TiN(111) terminated by a full O overlayer where the next N plane would sit, with one H per three O, bis(acetylacetonato)dicarbonylruthenium adsorbed, 1.62 nm² surface unit cell | r²SCAN+rVV10 | d(O_ads–H_surf), shortest: 1.90 Å | adsorption-induced elongation of the molecule's longest-stretched Ru-O bond: 3 % | Bader net charge of the adsorbate: 0.06 e